{"compound": "bond-breaking step HCOOH* → HCOO* + hydrogen adatom on molybdenum (321) with a preadsorbed CH₂CHCH₂ density of 2.7 nm⁻²", "system": "1.11 nm² cell", "method": "RPBE//rev-vdW-DF2", "remark": "not checked against measurements", "reaction energy E_rxn, non-interacting separate adsorbates [eV]": -1.40}
{"compound": "reaction Cu(cyclo[CCH2CH2CHCHCH2CH2CH])* → Cu* + cyclo[CCH2CH2CHCHCH2CH2CH]* on Al/Cu-terminated θ-CuAl2(101)", "method": "optB88-vdW//rev-vdW-DF2", "remark": "this method puts whole depositions too far uphill", "reaction energy E_rxn, non-interacting separate adsorbates [eV]": -0.13}
{"compound": "pristine In₀.₅Ga₀.₅As(110)", "system": "etch step (*AsH)(*Cl)GaCl2 → the surface without it + GaCl3(g) (GaCl3 leaving; once the site has reacted with 3 HCl), 1.46 nm² cell", "method": "RPBE//r2SCAN+rVV10", "remark": "not checked against measurements; the alloy is an ordered stand-in", "reaction energy for infinitely separated products [eV]": 0.51}
{"compound": "H-free a-SiO_xC_y with 9 at.% C (cell composition Si₄₂C₁₀O₆₄)", "system": "reaction Si-C + CH3OH → Si-OCH3 + H-C of one molecule with one Si-C bond, at one 2.05 Å bond picked for a low transition state, with the attacked Si bonded to 2 O and 2 C, and the leaving C to 4 Si at angles of 100°, 101° and 113° to the bond", "method": "r2SCAN on r2SCAN+rVV10 geometries", "remark": "the same calculation in r2SCAN+rVV10 missed its lab check on reaction energies; the glass is a bond-switching model", "reaction energy relative to the gas-phase molecule and the pristine glass (negative = exothermic) [eV]": -0.60}
{"compound": "the reaction SiCl2F* → SiClF* + Cl* on Si-terminated ZrSi2(021) (axes c < a < b)", "method": "RPBE//rev-vdW-DF2", "remark": "not checked against measurements", "reaction energy E_rxn, non-interacting separate adsorbates [eV]": -0.61}
{"compound": "bare anatase TiO₂(001) surface", "system": "etch step COF2(g) → COF (on 1 O and 1 Ti) + F (on 1 Ti) (COF2 breaking its C-F bond), 1.28 nm² cell", "method": "r2SCAN+rVV10", "remark": "not checked against measurements; the surface is metastable, as it has a lower form", "energy of reaction, separated reactants to product [eV]": -3.08}
{"compound": "CH₂CH* → CH₂C* + H* over the clean Al-terminated D023-ZrAl₃(110) surface", "method": "RPBE//rev-vdW-DF2", "remark": "not checked against measurements", "reaction energy E_rxn, non-interacting separate adsorbates [eV]": 0.33}
{"compound": "the reaction AlH(CH3)2* → AlH(CH3)* + CH3* on Al/Ir-terminated IrAl(110) precovered with 2.9 CH2CHCH2 per nm²", "system": "1.02 nm² cell", "method": "r2SCAN+rVV10//rev-vdW-DF2", "remark": "this method puts whole depositions too far uphill; a bond is so stretched that an adsorbate may be little more than its pieces", "reaction energy E_rxn, non-interacting separate adsorbates [eV]": -0.22}
{"compound": "dissociation of adsorbed HCOOH into adsorbed COOH and H on Rh(111) with 1.3 preadsorbed Cp ligands per nm²", "system": "1.57 nm² cell", "method": "rev-vdW-DF2", "remark": "not checked against measurements", "reaction energy E_rxn, non-interacting separate adsorbates [eV]": -0.72}
{"compound": "Langmuir-Hinshelwood step hfac* + CH₃OH* → Hhfac* + CH₃O* on Ir(211)", "system": "Hhfac: hexafluoroacetylacetone (enol), hfac: hexafluoroacetylacetonate", "method": "RPBE//rev-vdW-DF2", "remark": "not checked against measurements", "reaction energy E_rxn, non-interacting separate adsorbates [eV]": -0.14}
{"compound": "Ni(111) with its terrace covered by 4.8 Br per nm²", "system": "etch step *NiBr + *Br → NiBr2(g) (the Ni is an adatom, and takes Br from the terrace), 0.83 nm² cell", "method": "rev-vdW-DF2//r2SCAN+rVV10", "remark": "not checked against measurements; another form of the site takes a further ligand with no barrier; the open-shell product is less sure", "E_rxn to the isolated products [eV]": 2.57}
{"compound": "clean InP(110)", "system": "reaction Bi (adatom) + P (top layer) → Bi (top layer) + P (adatom) (an adatom's exchange into the top layer), 1.47 nm² cell", "method": "r2SCAN+rVV10", "remark": "not checked against measurements", "ΔE_rxn [eV]": 0.82, "ΔE_r (product at best site found) [eV]": 0.61}
{"compound": "N₂O* → NO* + N* step on ruthenium(0001) carrying 1.9 preadsorbed 1,3-cyclohexadiene (chd) molecules per nm²", "system": "1.59 nm² cell, chd: 1,3-cyclohexadiene", "method": "rev-vdW-DF2", "remark": "not checked against measurements", "reaction energy E_rxn, non-interacting separate adsorbates [eV]": -1.92}
{"compound": "fivefold-coordinated site on GaF₃(011̄2)", "system": "ligand transfer F* + SiCl3(CH3) → Cl* + SiFCl2(CH3), which hands Cl to a top Ga atom (originally bonded to 5 F), 2.01 nm² cell", "method": "r2SCAN+rVV10", "remark": "not checked against measurements; the ligand ends on another atom", "reaction energy at infinite separation of both reactants and products [eV]": -0.73, "energy of the desorbed gaseous product relative to its adsorbed state [eV]": 0.74}
{"compound": "reaction HfH(cyclo[CCHCHCHCH])(NH)Cl* → HfH(cyclo[CCHCHCHCH])Cl* + NH* on Hf/N-terminated HfN(100)", "method": "r2SCAN+rVV10//rev-vdW-DF2", "remark": "this method puts whole depositions too far uphill", "reaction energy E_rxn, non-interacting separate adsorbates [eV]": 1.31}
{"compound": "reaction Hf(CH₃O)* + H* → Hf* + CH₃OH* on Si-terminated HfSi(210) (axes b < c < a)", "method": "RPBE//rev-vdW-DF2", "remark": "this method puts whole depositions too far uphill", "reaction energy E_rxn, non-interacting separate adsorbates [eV]": 1.42}